Calculations on a P dopant on a Ga site (P_Ga) in indium gallium zinc oxide (R3m) (ordered structure, +2 charge state, defect concentration 1×10²⁰ cm⁻³, electron-phonon scattering neglected) with HSE06 (partly with r2SCAN force constants) + T-matrix and Boltzmann transport (remark: the same calculation in r2SCAN missed its lab check on dopants that give free carriers; the defect's scattering is probably a little low; the real, disordered material conducts heat much less well) yield an average inverse relaxation time for phonon-defect scattering at 0.5 THz (force-constant change ΔK only) of 0.022 ns⁻¹, an average inverse relaxation time for phonon-defect scattering at 1 THz (force-constant change ΔK only) of 0.28 ns⁻¹, an average inverse relaxation time for phonon-defect scattering at 1.5 THz (force-constant change ΔK only) of 1.2 ns⁻¹, an average inverse relaxation time for phonon-defect scattering at 2 THz (force-constant change ΔK only) of 4.2 ns⁻¹, an average inverse relaxation time for phonon-defect scattering at 3 THz (force-constant change ΔK only) of 42 ns⁻¹ and an average inverse relaxation time for phonon-defect scattering at 4 THz (force-constant change ΔK only) of 58 ns⁻¹.
Calculations on an Au dopant on a Si site (Au_Si) in 4H-silicon carbide (polytype 4H, site Si(h), charge state 0, 3 unpaired e⁻, defect conc. 1E20/cm³) with r2SCAN + T-matrix and Boltzmann transport (remark: this method missed its lab check; leaves out scattering by the defect's spin or reorientation) yield an average inverse relaxation time for phonon-defect scattering at 2 THz (force-constant change ΔK only) of 0.12 ns⁻¹, an average inverse relaxation time for phonon-defect scattering at 3 THz (force-constant change ΔK only) of 0.70 ns⁻¹, an average inverse relaxation time for phonon-defect scattering at 4 THz (force-constant change ΔK only) of 2.8 ns⁻¹, an average inverse relaxation time for phonon-defect scattering at 6 THz (force-constant change ΔK only) of 44 ns⁻¹, an average inverse relaxation time for phonon-defect scattering at 8 THz (force-constant change ΔK only) of 140 ns⁻¹ and an average inverse relaxation time for phonon-defect scattering at 12 THz (force-constant change ΔK only) of 85 ns⁻¹.
Calculations on Zn on Al's site in α-Al2O3 (R-3c) (charge -1, no free-carrier scattering, 1e20 defects/cm³) with r2SCAN + T-matrix and Boltzmann transport (remark: this method missed its lab check on dopants that give free carriers; the defect's scattering is probably a little low) yield an average inverse relaxation time for phonon-defect scattering at 2 THz (force-constant change ΔK only) of 0.12 ns⁻¹, an average inverse relaxation time for phonon-defect scattering at 3 THz (force-constant change ΔK only) of 0.63 ns⁻¹, an average inverse relaxation time for phonon-defect scattering at 4 THz (force-constant change ΔK only) of 2.3 ns⁻¹, an average inverse relaxation time for phonon-defect scattering at 6 THz (force-constant change ΔK only) of 31 ns⁻¹, an average inverse relaxation time for phonon-defect scattering at 8 THz (force-constant change ΔK only) of 66 ns⁻¹ and an average inverse relaxation time for phonon-defect scattering at 12 THz (force-constant change ΔK only) of 100 ns⁻¹.
Calculations on As in an interstitial position (As_i) in silicon (N_defect = 1e20 cm^-3, charge state +1, free-carrier scattering omitted) with r2SCAN + T-matrix and Boltzmann transport (remark: this method missed its lab check on dopants that give free carriers) yield an average inverse relaxation time for phonon-defect scattering at 1 THz (force-constant change ΔK only) of 0.39 ns⁻¹, an average inverse relaxation time for phonon-defect scattering at 1.5 THz (force-constant change ΔK only) of 2.7 ns⁻¹, an average inverse relaxation time for phonon-defect scattering at 2 THz (force-constant change ΔK only) of 16 ns⁻¹, an average inverse relaxation time for phonon-defect scattering at 3 THz (force-constant change ΔK only) of 200 ns⁻¹, an average inverse relaxation time for phonon-defect scattering at 4 THz (force-constant change ΔK only) of 140 ns⁻¹ and an average inverse relaxation time for phonon-defect scattering at 6 THz (force-constant change ΔK only) of 140 ns⁻¹.
With HSE06 (partly with r2SCAN force constants) + T-matrix and Boltzmann transport, we obtain for a Sn dopant on a Si site (Sn_Si) in β-silicon nitride (with 1 × 10²⁰ cm⁻³ of charge-neutral defects) (remark: the same calculation in r2SCAN missed its lab check; this method makes the pure crystal's conductivity far too high) an average inverse relaxation time for phonon-defect scattering at 2 THz (force-constant change ΔK only) of 0.38 ns⁻¹, an average inverse relaxation time for phonon-defect scattering at 3 THz (force-constant change ΔK only) of 5.4 ns⁻¹, an average inverse relaxation time for phonon-defect scattering at 4 THz (force-constant change ΔK only) of 9.2 ns⁻¹, an average inverse relaxation time for phonon-defect scattering at 6 THz (force-constant change ΔK only) of 77 ns⁻¹, an average inverse relaxation time for phonon-defect scattering at 8 THz (force-constant change ΔK only) of 130 ns⁻¹ and an average inverse relaxation time for phonon-defect scattering at 12 THz (force-constant change ΔK only) of 96 ns⁻¹.
With r2SCAN + T-matrix and Boltzmann transport, we obtain for a Co dopant on a B site (Co_B) in c-boron phosphide (q = +1, S = 1/2, n_def = 1 × 10²⁰ cm⁻³, no scattering by free electrons or holes) (remark: this method missed its lab check on dopants that give free carriers; leaves out scattering by the defect's spin or reorientation; rough, as its spin state depends on the k-points) an average inverse relaxation time for phonon-defect scattering at 1.5 THz (force-constant change ΔK only) of 1.5 ns⁻¹, an average inverse relaxation time for phonon-defect scattering at 2 THz (force-constant change ΔK only) of 6.2 ns⁻¹, an average inverse relaxation time for phonon-defect scattering at 3 THz (force-constant change ΔK only) of 88 ns⁻¹, an average inverse relaxation time for phonon-defect scattering at 4 THz (force-constant change ΔK only) of 550 ns⁻¹, an average inverse relaxation time for phonon-defect scattering at 6 THz (force-constant change ΔK only) of 110 ns⁻¹ and an average inverse relaxation time for phonon-defect scattering at 8 THz (force-constant change ΔK only) of 150 ns⁻¹.
With HSE06 (partly with r2SCAN force constants) + T-matrix and Boltzmann transport, we obtain for a Hf dopant on an In site (Hf_In) in indium arsenide (N_defect = 1e20 cm^-3, charge state +1, free-carrier scattering omitted) (remark: the same calculation in r2SCAN missed its lab check on dopants that give free carriers; the defect's scattering is probably a little low) an average inverse relaxation time for phonon-defect scattering at 0.5 THz (force-constant change ΔK only) of 0.089 ns⁻¹, an average inverse relaxation time for phonon-defect scattering at 1 THz (force-constant change ΔK only) of 2.8 ns⁻¹, an average inverse relaxation time for phonon-defect scattering at 1.5 THz (force-constant change ΔK only) of 27 ns⁻¹ and an average inverse relaxation time for phonon-defect scattering at 2 THz (force-constant change ΔK only) of 42 ns⁻¹.
Calculations on N in an interstitial position (N_i) in cubic diamond (carbon) (N_defect = 1e20 cm^-3, charge state +1, free-carrier scattering omitted) with PBEsol (partly with r2SCAN force constants) + T-matrix and Boltzmann transport (remark: the same calculation in r2SCAN missed its lab check on dopants that give free carriers; from a small supercell, whose images affect the defect strongly; the force constants are rough) yield an average inverse relaxation time for phonon-defect scattering at 4 THz (force-constant change ΔK only) of 1.0 ns⁻¹, an average inverse relaxation time for phonon-defect scattering at 6 THz (force-constant change ΔK only) of 6.8 ns⁻¹, an average inverse relaxation time for phonon-defect scattering at 8 THz (force-constant change ΔK only) of 33 ns⁻¹, an average inverse relaxation time for phonon-defect scattering at 12 THz (force-constant change ΔK only) of 130 ns⁻¹, an average inverse relaxation time for phonon-defect scattering at 16 THz (force-constant change ΔK only) of 130 ns⁻¹ and an average inverse relaxation time for phonon-defect scattering at 24 THz (force-constant change ΔK only) of 92 ns⁻¹.